Computed values

transition-state theory on rev-vdW-DF2//r²SCAN+rVV10 (no better than guessing on published processes) run on Mo(110), with half a layer of O in threefold hollows (2×1) versus amorphous HfO2 with 6.7 OH per nm², initial uptake of tetrakis(dimethylamido)hafnium with no inhibitor, precursor at 10 Pa (remark: this method missed its lab check on sticking probabilities; first steps on ideal surfaces, not a film's selectivity; one patch of a glass that a learned potential made; this approach missed its lab check on selectivity; uptake on O-covered Mo may be too high) finished: log10 of the uptake rate on O-covered Mo over that on HfO2 (150 °C) = 0.0, log10 of the uptake rate on O-covered Mo over that on HfO2 (250 °C) = 0.0, log10 of the uptake rate on O-covered Mo over that on HfO2 (350 °C) = 0.2